Task: estimate the MACE-MPA-0 (machine-learned potential) result for SnZn3S2Se2 (Cmm2, No. 35).
Answer: B0 40 GPa

Task: estimate the rev-vdW-DF2 result for TlGeS3 (P-31m, No. 162).
Answer: B0 30 GPa